{"compound": "AgCdInS3", "space_group": "Cm", "system": "(010) surface, 6.1 Å film", "method": "r²SCAN", "surface formation energy [J/m2]": 0.5}